Calculated properties

Compound, Symmetry, Case, Method, Result
rhombohedral Zr3Si3N8, R-3m, on the lattice of Ge3Si3N8, GGA-PBE, mean distance to the nearest neighbour 1.873 Å; mean distance from the Zr site to its first shell of neighbours 1.992 Å
monoclinic TiPtPd2Si4, Pm, +6.75% shear strain between [010] and [001], GGA-PBE, mean distance to the nearest neighbour 2.480 Å; shortest distance from Si to its first shell of neighbours 2.458 Å; longest distance from Si to its first shell of neighbours 2.836 Å
trigonal AlBP2, P-3m1, on the lattice of AlBAs2, PBE+D3(BJ), mean distance to the nearest neighbour 2.147 Å; mean distance from the P site to its 3 nearest neighbours 2.170 Å
Pb2TeS, P4/mmm, +1.8% shear strain between [110] and [001], GGA-PBE, mean distance to the nearest neighbour 3.160 Å; shortest distance from S to its first shell of neighbours 3.160 Å; longest distance from S to its first shell of neighbours 3.160 Å
Sc4O3Se3, -, sheet, GGA-PBE, mean distance to the nearest neighbour 2.249 Å; height between the outermost atoms 6.107 Å; lattice constant a 3.486 Å; lattice constant b 6.248 Å; mean distance from the O site to its first shell of neighbours 2.262 Å
hexagonal GaBAs2, P-6m2, on the lattice of GaBP2, r2SCAN+rVV10, mean distance to the nearest neighbour 2.079 Å; mean distance from the As site to its 3 nearest neighbours 2.079 Å
trigonal MgHgSeTe, P3m1, on the lattice of CdHgSeTe, GGA-PBEsol, mean distance to the nearest neighbour 2.671 Å; mean distance from the Mg site to its 4 nearest neighbours 2.729 Å
monoclinic Bi4PO4Br, C2/m, on the lattice of Bi4PO4I, GGA-PBEsol, mean distance to the nearest neighbour 2.408 Å; mean distance from the Br site to its 22 nearest neighbours 3.687 Å